Calculated properties

| Formula | Symmetry | Functional | Remark | ω_max(Γ) [cm-1] |
|---|---|---|---|---|
| Cd4SeTe3 | Pmm2 | DFT-PBEsol | without LO-TO splitting | 175 |